We ran PBE+U on La3Mn5ZrO14 [P321] and found that its E_form is -2.75 eV atom⁻¹.

We ran DFT-r2SCAN on KBiS2 [Imma] and found that its E_form is -0.80 eV atom⁻¹.

When trigonal lanthanum scandium oxide (LaScO3) [P3m1] is calculated with AM05 (remark: doubtful: it includes the strain energy of another functional's geometry), the E_form is -3.51 eV atom⁻¹.

We ran r²SCAN+rVV10 on monoclinic Co10Pd5Ni [Pm] (remark: doubtful: it includes the strain energy of another functional's geometry) and found that its E_form is 0.02 eV atom⁻¹.

We ran DFT-PBE on Au3Ag2 [P-3m1] (remark: doubtful: it includes the strain energy of another functional's geometry) and found that its E_form is 0.12 eV atom⁻¹.

We ran MS2 on rhombohedral LiMn4O8 [R-3m] (remark: doubtful: it includes the strain energy of another functional's geometry) and found that its E_form is -2.04 eV atom⁻¹.

We ran DFT-PBE on monoclinic CdZn2O3 [C2] and found that its E_form is -1.34 eV atom⁻¹.

When orthorhombic Mo2S3Se [Imm2] is calculated with LAK (remark: doubtful: it includes the strain energy of another functional's geometry), the E_form is -0.87 eV atom⁻¹.

We ran DFT-PBEsol on GdZnTl [P63/mmc] and found that its E_form is -0.38 eV atom⁻¹.

When Ge2Sb2SeTe4 [Cm] is calculated with DFT-r2SCAN, the E_form is -0.06 eV atom⁻¹.

We ran r²SCAN+D4 on orthorhombic Li2BaSi4 [Ima2] and found that its E_form is -0.24 eV atom⁻¹.

We ran DFT-PBEsol on CuPt-ordered In2PAs [R3m] and found that its E_form is -0.19 eV atom⁻¹.

When trigonal BiNbC2 [P3m1] is calculated with PBE+D3(BJ), the E_form is 0.78 eV atom⁻¹.

When monoclinic CdSn3O4 [Cm] is calculated with rev-vdW-DF2, the E_form is -1.25 eV atom⁻¹.

When tetragonal TiV2N3 [I4/mmm] is calculated with WC (remark: doubtful: it includes the strain energy of another functional's geometry), the E_form is -1.37 eV atom⁻¹.

When trigonal HfSSe [P3m1] is calculated with DFT (LDA), the E_form is -1.52 eV atom⁻¹.

We ran DFT-PBE on orthorhombic Hf2ZrS6 [Immm] (remark: doubtful: it includes the strain energy of another functional's geometry) and found that its E_form is -1.31 eV atom⁻¹.

We ran MACE-MPA-0 (machine-learned potential) on tetragonal Ba2TiZrO6 [P4/mmm] and found that its E_form is -3.29 eV atom⁻¹.

We ran DFT-PBE on monoclinic In3Ga3As5Sb [Cm] and found that its E_form is -0.25 eV atom⁻¹.

We ran DFT-PBEsol on tetragonal Ni5Co4Pd [P4/m] and found that its E_form is 0.11 eV atom⁻¹.

We ran DFT-PBEsol on rhombohedral In2GaAlO6 [R3] and found that its E_form is -2.07 eV atom⁻¹.

We ran DFT-PBEsol on monoclinic Cu2In3 [C2/m] and found that its E_form is 0.14 eV atom⁻¹.

We ran SevenNet-l3i5 (machine-learned potential) on cubic TiTaFe2 [Fm-3m] and found that its E_form is -0.34 eV atom⁻¹.

When cubic Au2CoSn [Fm-3m] is calculated with DFT-PBEsol, the E_form is 0.22 eV atom⁻¹.

We ran DFT-r2SCAN on hexagonal SiSb [P63/mmc] (remark: doubtful: it includes the strain energy of another functional's geometry) and found that its E_form is 0.36 eV atom⁻¹.

We ran DFT-PBE on orthorhombic Ti2NbAl5 [Pmm2] (remark: doubtful: it includes the strain energy of another functional's geometry) and found that its E_form is -0.39 eV atom⁻¹.

When orthorhombic Li2ZnCoF7 [Imma] is calculated with PBE+U, the E_form is -2.61 eV atom⁻¹.

When tetragonal Sr2HfTiO6 [P4/m] is calculated with DFT-PBEsol, the E_form is -3.37 eV atom⁻¹.

When monoclinic Mg3Zn5O8 [Pm] (Pm order with 46% unlike pairs) is calculated with RPBE (remark: doubtful: it includes the strain energy of another functional's geometry), the E_form is -1.69 eV atom⁻¹.

When CuPt-ordered InGaAs2 [R3m] is calculated with PET-MAD-S 1.6 (machine-learned potential), the E_form is -0.38 eV atom⁻¹.

When orthorhombic TiNbRh4Al2 [Pmm2] is calculated with PET-OMat-S (machine-learned potential), the E_form is -0.65 eV atom⁻¹.

We ran rev-vdW-DF2 on TaNbWC3 [I4mm] (remark: doubtful: it includes the strain energy of another functional's geometry) and found that its E_form is -0.39 eV atom⁻¹.